formula	space group	case	theory	magnetization M [μB per atom]
Zn₃AuMn₄	P4/mmm	under uniaxial strain of +0.5% in the [100] direction	LDA (VWN)	1.67